Relaxed structures from a DFT study of Ti on Ge's site in Ge4Se3S (P-1)

They can include metastable forms and reference structures, such as a clean host or a free molecule. Learned potentials proposed many of the starting structures, and made any amorphous part.

A periodic cell (Ge31S8Se24Ti, charge +2), relaxed in r2SCAN+rVV10 with forces of up to 0.19 eV/Å left:
64
Lattice="-11.7588 0.0165 -0.0215 3.5389 -2.9523 -10.8487 -3.7098 -11.5476 0.0072" pbc="T T T"
Ge -6 -13.248 -9.682
Ge -7.068 -7.666 -9.682
Ge -1.091 -7.706 -9.588
Ge -3.449 -10.525 -9.53
Ge -9.184 -10.658 -9.392
Ge 1.407 -4.992 -9.404
Ge -4.611 -4.65 -9.421
Se -2.089 -13.999 -9.305
Se 0.115 -11.324 -9.308
Se -9.495 -8.112 -9.272
Se -1.133 -5.176 -9.258
Se -5.993 -10.774 -9.191
Se -3.585 -8.016 -9.232
Se -7.175 -4.89 -9.212
Ti -11.308 -13.826 -9.109
Se -8.621 -13.671 -9.081
S -2.912 -11.026 -7.187
Se -1.702 -2.183 -7.219
Se -0.637 -8.149 -7.098
Se -6.561 -7.85 -7.131
S -4.108 -5.055 -7.101
S -8.875 -10.799 -6.96
S -10.009 -5.259 -7.03
Ge -2.883 -13.409 -6.883
Ge -12.302 -10.666 -6.889
Ge -1.704 -4.704 -6.804
Ge -6.484 -10.377 -6.655
Ge -9.912 -7.694 -6.735
Ge -4.044 -7.474 -6.741
Ge -7.667 -4.896 -6.656
Se -7.66 -2.246 -6.74
Ge -8.811 -13.15 -6.396
Ge -4.377 -9.703 -4.181
Ge -10.266 -9.681 -4.125
Ge -7.936 -6.873 -4.11
Ge -2.046 -6.917 -4.147
Ge -11.316 -3.948 -4.145
Ge -5.436 -3.931 -4.099
Ge -3.119 -1.178 -4.133
Ge -9.042 -1.109 -4.068
Se -4.326 -12.274 -3.941
Se -5.407 -6.473 -3.867
Se -10.207 -12.231 -3.814
S -7.879 -9.293 -3.804
S -1.987 -9.344 -3.835
Se -11.28 -6.492 -3.846
S -3.043 -3.566 -3.806
S -8.941 -3.541 -3.756
Se -4.893 -9.352 -1.695
Se -11.868 -3.543 -1.659
Se -3.518 -0.675 -1.665
Se -10.813 -9.312 -1.622
Se -2.469 -6.476 -1.643
Se -8.347 -6.434 -1.623
Se -5.952 -3.572 -1.625
Se -9.469 -0.64 -1.608
Ge -13.345 -9.632 -1.497
Ge -7.389 -9.686 -1.446
Ge -10.859 -6.782 -1.356
Ge -4.963 -6.831 -1.362
Ge -8.483 -3.888 -1.399
Ge -2.619 -3.94 -1.422
Ge -0.241 -1.025 -1.444
Ge -6.014 -1.057 -1.324

A periodic cell (Ge31S8Se24Ti, atomic moments summing to 1.6 μB), relaxed in r2SCAN+rVV10 with forces of up to 0.12 eV/Å left:
64
Lattice="-11.7588 0.0165 -0.0215 3.5389 -2.9523 -10.8487 -3.7098 -11.5476 0.0072" pbc="T T T"
Ti -11.824 -13.392 -10.056
Ge -6.986 -7.578 -9.589
Ge -5.834 -13.449 -9.497
Ge -9.325 -10.511 -9.481
Ge -1.081 -7.699 -9.487
Ge -3.409 -10.606 -9.397
Ge -4.508 -4.8 -9.412
Ge 1.307 -4.801 -9.443
Se -2.545 -13.854 -9.297
Se -0.045 -10.889 -9.303
Se -8.362 -13.822 -9.224
Se -5.929 -10.916 -9.2
Se -3.571 -8.081 -9.186
Se -9.456 -7.978 -9.241
Se -1.207 -5.175 -9.203
Se -7.045 -5.045 -9.24
Se -7.653 -2.17 -7.37
S -2.906 -10.988 -7.053
S -8.885 -10.877 -7.1
Se -6.552 -7.953 -7.065
S -9.989 -5.113 -7.084
Se -0.642 -8.036 -6.992
S -4.093 -5.153 -7.038
Se -1.721 -2.248 -7.003
Ge -8.915 -13.299 -6.758
Ge -12.273 -10.599 -6.826
Ge -7.611 -4.634 -6.758
Ge 0.848 -1.866 -6.814
Ge -6.507 -10.496 -6.739
Ge -4.041 -7.566 -6.71
Ge -9.893 -7.533 -6.743
Ge -1.693 -4.783 -6.722
Ge -8.955 -1.189 -4.25
Ge -10.238 -9.735 -4.119
Ge -7.906 -6.948 -4.12
Ge -2.037 -6.93 -4.086
Ge -5.448 -3.977 -4.139
Ge 0.427 -3.949 -4.126
Ge -3.12 -1.151 -4.128
Ge -4.352 -9.717 -4.021
Se -10.156 -12.281 -3.869
Se -4.287 -12.252 -3.765
Se -11.28 -6.471 -3.81
Se -5.387 -6.52 -3.779
S -8.939 -3.599 -3.844
S -3.065 -3.564 -3.777
S -7.853 -9.358 -3.742
S -1.984 -9.347 -3.67
Se -9.35 -0.749 -1.74
Se -10.799 -9.356 -1.601
Se -8.361 -6.46 -1.628
Se -2.464 -6.411 -1.608
Se -5.971 -3.598 -1.641
Se -11.847 -3.505 -1.611
Se -3.561 -0.694 -1.629
Se -4.895 -9.349 -1.498
Ge -13.269 -9.808 -1.362
Ge -8.488 -3.928 -1.443
Ge -2.624 -3.869 -1.384
Ge -7.446 -9.724 -1.338
Ge -10.86 -6.814 -1.294
Ge -6.06 -1.076 -1.338
Ge -0.066 -1.023 -1.321
Ge -4.949 -6.779 -1.233

A periodic cell (Ge31S8Se24Ti, charge +1, atomic moments summing to 0.9 μB), relaxed in r2SCAN+rVV10 with forces of up to 0.21 eV/Å left:
64
Lattice="-11.7588 0.0165 -0.0215 3.5389 -2.9523 -10.8487 -3.7098 -11.5476 0.0072" pbc="T T T"
Ge -5.951 -13.33 -9.59
Ge -7.038 -7.595 -9.61
Ge -1.077 -7.693 -9.541
Ti -11.394 -13.758 -9.365
Ge -9.261 -10.607 -9.435
Ge -3.411 -10.574 -9.448
Ge 1.359 -4.881 -9.421
Ge -4.538 -4.756 -9.413
Se -2.247 -13.924 -9.29
Se 0.062 -11.186 -9.268
Se -8.56 -13.782 -9.172
Se -5.953 -10.837 -9.222
Se -9.473 -8.064 -9.241
Se -3.568 -8.045 -9.228
Se -1.166 -5.165 -9.233
Se -7.085 -4.934 -9.19
S -2.919 -10.989 -7.097
Se -6.546 -7.904 -7.095
S -4.082 -5.12 -7.064
Se -1.741 -2.206 -7.112
S -8.85 -10.874 -7.02
Se -0.648 -8.086 -7.046
S -9.983 -5.195 -7.043
Se -7.622 -2.24 -6.929
Ge -2.892 -13.397 -6.846
Ge -12.29 -10.617 -6.84
Ge -1.686 -4.743 -6.762
Ge -6.472 -10.451 -6.721
Ge -9.907 -7.613 -6.728
Ge -4.021 -7.537 -6.739
Ge -7.629 -4.821 -6.664
Ge -8.798 -13.254 -6.604
Ge -10.273 -9.697 -4.119
Ge -4.378 -9.712 -4.145
Ge -7.924 -6.905 -4.123
Ge -2.035 -6.921 -4.141
Ge -5.447 -3.952 -4.12
Ge 0.433 -3.934 -4.119
Ge -3.122 -1.173 -4.135
Ge -8.995 -1.136 -4.146
Se -4.312 -12.262 -3.843
Se -10.19 -12.236 -3.825
S -7.887 -9.319 -3.788
S -1.984 -9.344 -3.781
Se -11.277 -6.463 -3.836
Se -5.399 -6.49 -3.835
S -8.941 -3.554 -3.798
S -3.056 -3.572 -3.803
Se -4.897 -9.359 -1.654
Se -9.435 -0.669 -1.654
Se -3.545 -0.678 -1.653
Se -10.816 -9.313 -1.609
Se -8.36 -6.442 -1.638
Se -2.467 -6.45 -1.647
Se -5.965 -3.583 -1.633
Se -11.868 -3.524 -1.628
Ge -13.321 -9.677 -1.453
Ge -7.402 -9.697 -1.423
Ge -8.487 -3.902 -1.425
Ge -2.634 -3.91 -1.413
Ge -0.181 -1.025 -1.361
Ge -10.865 -6.778 -1.335
Ge -4.96 -6.835 -1.324
Ge -6.046 -1.06 -1.327

A periodic cell (Ge31S8Se24Ti, charge +2), relaxed in r2SCAN+rVV10 with forces of up to 0.14 eV/Å left:
64
Lattice="-11.7588 0.0165 -0.0215 3.5389 -2.9523 -10.8487 -3.7098 -11.5476 0.0072" pbc="T T T"
Ge -11.804 -13.601 -9.636
Se -0.081 -10.969 -9.59
Ge -9.262 -10.506 -9.551
Ge -6.943 -7.548 -9.637
Ge -5.906 -13.328 -9.432
Ge -1.037 -7.792 -9.423
Ge 1.349 -4.941 -9.449
Ge -4.525 -4.692 -9.399
Se -2.51 -13.947 -9.281
Ge -3.416 -10.598 -9.293
Se -9.432 -7.994 -9.335
Se -7.064 -5.01 -9.168
Se -8.401 -13.702 -9.127
Se -3.513 -8.103 -9.091
Se -1.141 -5.282 -9.141
Se -5.951 -10.824 -8.947
Ti -11.877 -10.924 -7.232
S -9.277 -10.788 -7.103
Se -6.567 -7.805 -7.058
S -9.964 -5.249 -7.068
Se -7.734 -1.976 -7.081
S -2.51 -11.13 -7.024
Se -0.449 -8.422 -6.977
S -4.064 -5.067 -7.037
Se -1.665 -2.225 -6.988
Ge -9.766 -7.678 -6.789
Ge 0.888 -1.994 -6.765
Ge -8.926 -13.193 -6.651
Ge -7.652 -4.846 -6.663
Ge -1.671 -4.755 -6.672
Ge -4.027 -7.447 -6.601
Ge -6.635 -10.265 -6.473
Ge -4.337 -9.773 -4.194
Ge -2.009 -6.964 -4.17
Ge -10.342 -9.663 -4.057
Ge -7.982 -6.85 -4.123
Ge -11.313 -3.961 -4.148
Ge -5.465 -3.871 -4.124
Ge -9.063 -1.134 -4.082
Ge -3.144 -1.126 -4.12
Se -5.437 -6.443 -3.937
Se -4.323 -12.284 -3.842
Se -10.237 -12.233 -3.831
S -1.976 -9.371 -3.799
S -7.937 -9.279 -3.848
Se -11.263 -6.513 -3.837
S -8.93 -3.547 -3.804
S -3.07 -3.526 -3.816
Se -4.942 -9.32 -1.776
Se -2.5 -6.434 -1.715
Se -11.859 -3.55 -1.656
Se -10.787 -9.339 -1.583
Se -8.342 -6.436 -1.618
Se -5.964 -3.556 -1.624
Se -9.444 -0.674 -1.608
Se -3.58 -0.642 -1.643
Ge -7.443 -9.651 -1.47
Ge -5.019 -6.776 -1.465
Ge -13.328 -9.679 -1.448
Ge -8.481 -3.889 -1.432
Ge -2.631 -3.906 -1.448
Ge -10.845 -6.808 -1.34
Ge -6.069 -1.023 -1.331
Ge -0.19 -1.047 -1.348

A periodic cell (Ge31S8Se24Ti, atomic moments summing to 1.5 μB), relaxed in r2SCAN+rVV10 with forces of up to 0.11 eV/Å left:
64
Lattice="-11.7588 0.0165 -0.0215 3.5389 -2.9523 -10.8487 -3.7098 -11.5476 0.0072" pbc="T T T"
Ge -5.851 -13.45 -9.526
Ge -11.786 -13.234 -9.487
Ge -6.978 -7.639 -9.543
Ge -9.443 -10.544 -9.377
Ge -1.036 -7.722 -9.439
Ge -4.513 -4.808 -9.444
Ge 1.38 -4.767 -9.416
Se -8.358 -13.817 -9.272
Ge -3.379 -10.619 -9.333
Se -2.503 -13.766 -9.198
Se -5.928 -10.926 -9.239
Se -3.543 -8.068 -9.233
Se -9.473 -8.003 -9.206
Se -1.136 -5.16 -9.205
Se -7.033 -5.108 -9.217
Se -0.117 -10.839 -8.729
S -8.808 -10.944 -7.057
Se -6.512 -8.003 -7.052
S -4.071 -5.161 -7.081
S -9.938 -5.077 -7.068
Se -7.589 -2.185 -7.036
Se -1.77 -2.232 -7.03
S -3.1 -10.939 -6.933
Se -0.63 -7.888 -6.909
Ge -8.761 -13.354 -6.775
Ge -6.428 -10.549 -6.751
Ge -4.004 -7.58 -6.759
Ge -2.967 -13.326 -6.693
Ge -9.892 -7.485 -6.702
Ge -1.695 -4.758 -6.725
Ge -7.557 -4.714 -6.718
Ti -0.81 -10.365 -6.139
Ge -4.406 -9.824 -4.289
Ge -1.994 -6.905 -4.286
Ge -12.611 -12.624 -4.153
Ge -10.254 -9.844 -4.216
Ge -7.953 -6.917 -4.218
Ge 0.421 -3.91 -4.167
Ge -3.12 -1.203 -4.17
Ge -5.453 -3.979 -4.149
S -1.962 -9.396 -4.002
S -7.908 -9.348 -3.88
Se -11.262 -6.45 -3.877
Se -5.428 -6.522 -3.874
S -8.938 -3.47 -3.877
Se -10.123 -12.332 -3.769
Se -4.311 -12.333 -3.85
S -3.063 -3.609 -3.815
Se -4.891 -9.388 -1.758
Se -10.799 -9.341 -1.774
Se -2.47 -6.524 -1.712
Se -8.373 -6.416 -1.704
Se -11.847 -3.572 -1.675
Se -3.511 -0.7 -1.653
Se -9.426 -0.648 -1.72
Ge -13.302 -9.666 -1.565
Se -5.956 -3.628 -1.642
Ge -7.408 -9.709 -1.487
Ge -8.491 -3.888 -1.475
Ge -4.974 -6.872 -1.391
Ge -10.865 -6.806 -1.383
Ge -2.605 -3.99 -1.443
Ge -5.987 -1.109 -1.254
Ge -0.186 -1.05 -1.343

A periodic cell (Ge31S8Se24Ti, charge -2, atomic moments summing to 1.5 μB), relaxed in r2SCAN+rVV10:
64
Lattice="-11.7588 0.0165 -0.0215 3.5389 -2.9523 -10.8487 -3.7098 -11.5476 0.0072" pbc="T T T"
Ge -6.968 -7.706 -9.577
Ge -5.826 -13.467 -9.536
Ge -4.476 -4.857 -9.48
Ge -11.774 -13.233 -9.439
Ge -0.986 -7.693 -9.427
Ge 1.418 -4.747 -9.397
Se -8.336 -13.866 -9.307
Se -5.948 -10.937 -9.278
Ge -9.484 -10.575 -9.347
Ge -3.382 -10.63 -9.345
Se -6.996 -5.17 -9.271
Se -3.51 -8.073 -9.23
Se -9.456 -8.038 -9.16
Se -1.103 -5.124 -9.225
Se -2.478 -13.768 -9.139
Se -0.15 -10.842 -8.631
S -8.789 -10.989 -7.068
Se -6.497 -8.051 -7.079
S -4.035 -5.172 -7.105
S -9.875 -5.099 -7.058
Se -7.542 -2.279 -7.031
Se -1.773 -2.242 -7.041
S -3.222 -10.901 -6.94
Se -0.653 -7.79 -6.904
Ge -6.409 -10.605 -6.771
Ge -3.99 -7.589 -6.767
Ge -5.017 -1.853 -6.805
Ge -7.486 -4.787 -6.739
Ge -1.654 -4.773 -6.712
Ge -2.976 -13.279 -6.605
Ge -9.895 -7.513 -6.617
Ti -0.995 -10.218 -6.064
Ge -12.477 -12.205 -4.373
Ge -10.677 -10.061 -4.406
Ge -2.086 -6.801 -4.165
Ge -11.179 -3.962 -4.199
Ge -4.65 -9.633 -4.102
Ge -7.877 -7.076 -4.134
Ge -5.461 -3.961 -4.136
Ge -3.15 -1.118 -4.118
S -2.161 -9.214 -3.951
Se -10.04 -12.425 -3.88
Se -4.357 -12.196 -3.863
Se -11.298 -6.506 -3.88
S -8.875 -3.735 -3.877
S -7.636 -9.404 -3.824
Se -5.358 -6.501 -3.833
S -3.073 -3.548 -3.807
Se -10.85 -9.45 -1.925
Se -9.427 -0.561 -1.903
Se -11.827 -3.548 -1.703
Ge -13.358 -9.61 -1.575
Se -4.847 -9.346 -1.557
Se -8.336 -6.579 -1.626
Se -2.467 -6.403 -1.635
Ge -8.526 -4.004 -1.585
Se -5.959 -3.64 -1.647
Se -3.533 -0.686 -1.617
Ge -7.425 -9.648 -1.501
Ge -2.591 -3.856 -1.45
Ge -10.835 -6.952 -1.422
Ge -0.134 -1.033 -1.419
Ge -4.966 -6.804 -1.333
Ge -6.034 -1.1 -1.347

A periodic cell (Ge31S8Se24Ti, charge -2, atomic moments summing to 2.5 μB), relaxed in r2SCAN+rVV10 with forces of up to 0.14 eV/Å left:
64
Lattice="-11.7588 0.0165 -0.0215 3.5389 -2.9523 -10.8487 -3.7098 -11.5476 0.0072" pbc="T T T"
Ge -6.955 -7.717 -9.561
Ge -5.837 -13.47 -9.54
Ge -11.774 -13.248 -9.467
Ge -4.475 -4.845 -9.477
Ge -9.474 -10.6 -9.353
Ge -1 -7.728 -9.424
Ge 1.396 -4.739 -9.423
Se -8.348 -13.85 -9.301
Se -5.932 -10.942 -9.258
Ge -3.375 -10.619 -9.335
Se -6.996 -5.178 -9.275
Se -2.494 -13.751 -9.158
Se -3.527 -8.064 -9.244
Se -9.464 -8.045 -9.212
Se -1.111 -5.156 -9.213
Se -0.135 -10.872 -8.631
S -8.791 -10.983 -7.054
Se -6.505 -8.035 -7.052
S -4.057 -5.172 -7.085
S -9.898 -5.11 -7.074
Se -7.545 -2.296 -7.043
Se -1.771 -2.23 -7.028
S -3.16 -10.876 -6.911
Se -0.638 -7.888 -6.901
Ge -3.985 -7.603 -6.757
Ge -7.505 -4.805 -6.767
Ge -5.019 -1.864 -6.796
Ge -6.41 -10.592 -6.747
Ge -9.892 -7.52 -6.707
Ge -1.686 -4.762 -6.707
Ge -2.959 -13.248 -6.633
Ti -0.883 -10.355 -6.031
Ge -12.573 -12.534 -4.273
Ge -7.943 -6.95 -4.257
Ge -10.311 -9.874 -4.249
Ge -4.492 -9.747 -4.225
Ge -2.044 -6.851 -4.244
Ge -5.436 -3.964 -4.172
Ge 0.445 -3.9 -4.175
Ge -3.133 -1.155 -4.159
S -2.039 -9.33 -3.981
S -7.898 -9.362 -3.884
Se -5.413 -6.528 -3.876
Se -11.277 -6.445 -3.887
S -8.937 -3.455 -3.886
Se -10.083 -12.352 -3.794
Se -4.323 -12.281 -3.848
S -3.055 -3.572 -3.806
Se -10.828 -9.343 -1.798
Se -9.421 -0.603 -1.798
Se -4.914 -9.356 -1.686
Se -2.494 -6.471 -1.676
Se -8.377 -6.444 -1.719
Se -11.841 -3.553 -1.681
Se -5.95 -3.626 -1.661
Ge -13.344 -9.64 -1.562
Se -3.513 -0.681 -1.625
Ge -7.448 -9.677 -1.479
Ge -8.491 -3.899 -1.506
Ge -10.87 -6.805 -1.389
Ge -5.006 -6.826 -1.369
Ge -2.607 -3.932 -1.422
Ge -5.999 -1.101 -1.272
Ge -0.157 -1.027 -1.347

A periodic cell (Ge31S8Se24Ti, charge -1, atomic moments summing to 0.8 μB), relaxed in r2SCAN+rVV10 with forces of up to 0.11 eV/Å left:
64
Lattice="-11.7588 0.0165 -0.0215 3.5389 -2.9523 -10.8487 -3.7098 -11.5476 0.0072" pbc="T T T"
Ge -6.979 -7.679 -9.58
Ge -5.831 -13.475 -9.53
Ge -4.483 -4.843 -9.466
Ge -11.785 -13.212 -9.415
Ge -3.391 -10.607 -9.352
Ge -1.017 -7.704 -9.444
Ge 1.419 -4.753 -9.4
Se -8.346 -13.851 -9.303
Se -5.948 -10.942 -9.274
Ge -9.493 -10.564 -9.332
Se -7.004 -5.144 -9.253
Se -3.529 -8.061 -9.231
Se -9.472 -8.026 -9.173
Se -1.105 -5.142 -9.219
Se -2.487 -13.768 -9.13
Se -0.168 -10.811 -8.596
S -8.794 -10.978 -7.058
Se -6.503 -8.032 -7.085
S -4.046 -5.161 -7.096
S -9.891 -5.109 -7.056
Se -7.553 -2.262 -7.017
Se -1.769 -2.227 -7.031
S -3.161 -10.933 -6.934
Se -0.638 -7.828 -6.901
Ge -6.423 -10.582 -6.779
Ge -4 -7.58 -6.753
Ge -5.025 -1.85 -6.801
Ge -7.5 -4.776 -6.72
Ge -1.666 -4.755 -6.726
Ge -2.978 -13.333 -6.598
Ge -9.859 -7.513 -6.629
Ti -1.025 -10.203 -6.057
Ge -10.639 -10.057 -4.405
Ge -12.48 -12.272 -4.349
Ge -7.864 -7.079 -4.165
Ge -2.063 -6.797 -4.175
Ge -11.199 -3.954 -4.211
Ge -4.67 -9.652 -4.114
Ge -5.441 -3.972 -4.137
Ge -3.156 -1.135 -4.129
Se -10.064 -12.41 -3.88
Se -4.375 -12.217 -3.867
S -7.614 -9.422 -3.851
S -2.145 -9.225 -3.941
Se -11.275 -6.496 -3.881
S -8.885 -3.685 -3.88
Se -5.358 -6.514 -3.849
S -3.049 -3.565 -3.818
Se -10.84 -9.441 -1.934
Se -9.418 -0.584 -1.882
Se -8.324 -6.562 -1.667
Se -11.827 -3.534 -1.713
Ge -13.337 -9.638 -1.553
Se -4.856 -9.343 -1.575
Se -2.453 -6.44 -1.641
Ge -8.525 -3.982 -1.575
Se -5.962 -3.631 -1.65
Se -3.522 -0.703 -1.622
Ge -7.423 -9.665 -1.518
Ge -2.582 -3.891 -1.461
Ge -10.823 -6.939 -1.421
Ge -4.959 -6.805 -1.353
Ge -0.141 -1.024 -1.414
Ge -6.017 -1.099 -1.324

A periodic cell (Ge31S8Se24Ti, charge -1, atomic moments summing to 2 μB), relaxed in r2SCAN+rVV10:
64
Lattice="-11.7588 0.0165 -0.0215 3.5389 -2.9523 -10.8487 -3.7098 -11.5476 0.0072" pbc="T T T"
Ge -6.952 -7.71 -9.553
Ge -5.841 -13.459 -9.537
Ge -11.77 -13.244 -9.463
Ge -4.48 -4.841 -9.466
Ge -9.463 -10.591 -9.36
Ge -0.995 -7.715 -9.412
Ge 1.397 -4.757 -9.414
Se -8.347 -13.854 -9.285
Se -5.928 -10.93 -9.265
Ge -3.369 -10.633 -9.338
Se -7.003 -5.17 -9.27
Se -2.491 -13.769 -9.176
Se -3.519 -8.081 -9.228
Se -9.454 -8.039 -9.203
Se -1.116 -5.145 -9.223
Se -0.117 -10.87 -8.658
S -8.79 -10.98 -7.059
Se -6.502 -8.05 -7.059
S -4.048 -5.176 -7.092
S -9.889 -5.1 -7.081
Se -7.548 -2.282 -7.045
Se -1.766 -2.252 -7.041
S -3.141 -10.915 -6.935
Se -0.633 -7.877 -6.897
Ge -6.406 -10.602 -6.764
Ge -3.988 -7.599 -6.769
Ge -7.496 -4.795 -6.772
Ge -5.027 -1.844 -6.793
Ge -2.965 -13.287 -6.673
Ge -9.902 -7.503 -6.711
Ge -1.669 -4.787 -6.723
Ti -0.866 -10.348 -6.004
Ge -12.567 -12.532 -4.253
Ge -10.337 -9.868 -4.242
Ge -4.454 -9.747 -4.226
Ge -7.963 -6.936 -4.212
Ge -2.038 -6.856 -4.241
Ge -5.453 -3.967 -4.159
Ge 0.441 -3.895 -4.169
Ge -3.113 -1.169 -4.163
S -2.032 -9.324 -3.97
S -7.946 -9.355 -3.876
Se -5.423 -6.512 -3.867
Se -11.28 -6.438 -3.874
S -8.938 -3.456 -3.889
Se -10.08 -12.339 -3.789
Se -4.308 -12.277 -3.845
S -3.067 -3.582 -3.809
Se -10.822 -9.344 -1.786
Se -9.436 -0.613 -1.789
Se -4.912 -9.371 -1.699
Se -2.502 -6.469 -1.688
Se -8.395 -6.412 -1.699
Se -11.844 -3.562 -1.675
Se -5.956 -3.628 -1.653
Se -3.52 -0.668 -1.651
Ge -13.326 -9.646 -1.563
Ge -7.446 -9.673 -1.489
Ge -8.501 -3.872 -1.513
Ge -10.884 -6.814 -1.379
Ge -5.005 -6.842 -1.369
Ge -2.612 -3.932 -1.434
Ge -0.168 -1.04 -1.353
Ge -6.003 -1.105 -1.277

A periodic cell (Ge31S8Se24Ti, charge +1, atomic moments summing to 0.8 μB), relaxed in r2SCAN+rVV10 with forces of up to 0.22 eV/Å left:
64
Lattice="-11.7588 0.0165 -0.0215 3.5389 -2.9523 -10.8487 -3.7098 -11.5476 0.0072" pbc="T T T"
Ge -11.774 -13.554 -9.631
Se -0.07 -10.963 -9.56
Ge -6.947 -7.575 -9.583
Ge -5.878 -13.342 -9.46
Ge -9.268 -10.542 -9.498
Ge -1.033 -7.761 -9.434
Ge 1.361 -4.91 -9.439
Ge -4.522 -4.731 -9.408
Se -2.483 -13.922 -9.262
Ge -3.424 -10.605 -9.295
Se -9.427 -8.018 -9.288
Se -8.368 -13.741 -9.176
Se -1.141 -5.238 -9.16
Se -7.061 -5.033 -9.167
Se -3.525 -8.092 -9.139
Se -5.977 -10.837 -8.993
Ti -11.915 -10.876 -7.142
S -9.228 -10.859 -7.082
S -9.977 -5.198 -7.071
S -4.06 -5.099 -7.051
Se -7.662 -2.032 -7.088
S -2.631 -11.091 -7.024
Se -0.493 -8.306 -6.978
Se -6.547 -7.85 -7.035
Se -1.676 -2.221 -7.006
Ge -9.819 -7.627 -6.756
Ge -8.866 -13.257 -6.697
Ge -4.004 -7.498 -6.654
Ge -1.668 -4.751 -6.692
Ge -7.66 -4.745 -6.674
Ge 0.87 -1.919 -6.748
Ge -6.626 -10.319 -6.523
Ge -4.327 -9.78 -4.201
Ge -2.002 -6.973 -4.2
Ge -10.319 -9.682 -4.074
Ge -7.974 -6.858 -4.142
Ge 0.438 -3.974 -4.141
Ge -5.462 -3.892 -4.136
Ge -9.033 -1.124 -4.104
Ge -3.129 -1.136 -4.145
Se -11.256 -6.515 -3.854
Se -5.431 -6.456 -3.927
Se -4.305 -12.297 -3.847
Se -10.209 -12.247 -3.809
S -1.961 -9.379 -3.805
S -7.931 -9.29 -3.849
S -8.933 -3.531 -3.821
S -3.067 -3.539 -3.829
Se -4.925 -9.339 -1.767
Se -2.49 -6.444 -1.727
Se -11.855 -3.566 -1.665
Se -3.558 -0.649 -1.651
Se -10.782 -9.331 -1.603
Se -8.345 -6.429 -1.626
Se -5.964 -3.568 -1.633
Se -9.436 -0.674 -1.629
Ge -13.32 -9.678 -1.453
Ge -7.425 -9.662 -1.466
Ge -5 -6.796 -1.453
Ge -2.625 -3.921 -1.458
Ge -10.849 -6.794 -1.351
Ge -8.484 -3.89 -1.437
Ge -0.185 -1.06 -1.348
Ge -6.046 -1.036 -1.318

A periodic cell (Ge31S8Se24Ti, charge +2), relaxed in r2SCAN+rVV10 with forces of up to 0.18 eV/Å left:
64
Lattice="-11.7588 0.0165 -0.0215 3.5389 -2.9523 -10.8487 -3.7098 -11.5476 0.0072" pbc="T T T"
Ge -5.866 -13.457 -9.489
Ge -11.728 -13.431 -9.507
Ge -3.435 -10.58 -9.471
Ge -6.95 -7.672 -9.506
Ge -1.088 -7.676 -9.519
Ge -9.308 -10.549 -9.447
Ge 1.333 -4.803 -9.436
Se -2.496 -13.816 -9.265
Se -0.071 -10.91 -9.257
Se -3.589 -8.036 -9.276
Ge -4.49 -4.82 -9.343
Se -5.948 -10.928 -9.218
Se -9.459 -8.027 -9.236
Se -7.031 -5.15 -9.16
Se -1.179 -5.152 -9.208
Se -8.346 -13.811 -9.106
S -8.883 -10.893 -7.068
S -2.979 -10.943 -7.099
S -9.977 -5.114 -7.099
Se -6.515 -8.013 -7.009
Se -0.652 -8.023 -7.001
S -4.066 -5.184 -6.995
Se -1.685 -2.254 -6.975
Se -7.631 -2.183 -7.013
Ge -2.86 -13.37 -6.797
Ge -12.336 -10.552 -6.815
Ge -3.987 -7.634 -6.769
Ge -8.85 -13.273 -6.677
Ge -6.483 -10.543 -6.747
Ge -9.888 -7.538 -6.74
Ge -1.678 -4.806 -6.715
Ge -7.602 -4.726 -6.709
Ge -3.071 -1.356 -4.378
Ge -1.865 -6.945 -4.305
Ge -5.451 -4.049 -4.267
Ge -4.235 -9.843 -4.174
Ge -7.918 -6.899 -4.212
Ge -10.325 -9.531 -4.088
Ge 0.281 -3.825 -4.071
Se -10.616 -12.073 -3.88
Se -5.402 -6.556 -3.866
Se -11.223 -6.374 -3.861
Se -4.066 -12.367 -3.761
S -1.799 -9.71 -3.753
S -7.919 -9.306 -3.836
S -3.047 -3.697 -3.848
S -9.176 -3.075 -3.825
Ti -13.143 -12.216 -3.669
Se -3.606 -0.725 -1.861
Se -2.438 -6.573 -1.769
Se -6.046 -3.504 -1.789
Se -4.852 -9.441 -1.729
Se -8.367 -6.291 -1.724
Se -10.735 -9.218 -1.572
Se -11.919 -3.605 -1.571
Ge -7.389 -9.749 -1.508
Ge -8.539 -3.773 -1.523
Ge -6.09 -1.015 -1.465
Ge -4.939 -6.915 -1.381
Ge -2.674 -4.035 -1.428
Ge -13.222 -9.555 -1.346
Ge -10.838 -6.675 -1.321
Se -9.442 -0.645 -1.287
Ge -0.259 -1.125 -1.177
